Simulation summary

LDA gives CdMg2O6Zn3(10-10) surface [No. 157] (t_film = 5.0 Å) a computed minimum direct band gap of 1.931 eV. RPBE+D3 gives beta-Sn-type indium monoantimonide a near-Fermi-level density of states (DOS, window half-width ≈ 0.4 eV) of 0.440 states/eV per atom. PBEsol gives Fe2Ni9Pt [No. 123] an a-axis lattice constant of 3.533 angstrom and a unit-cell parameter c of 10.54 angstrom. PBE0@PBE gives a 2D sheet of ordered Sn0.5Ge0.5S2 [No. 10] (1-layer-thick film) a computed E_gap of 2.47 eV.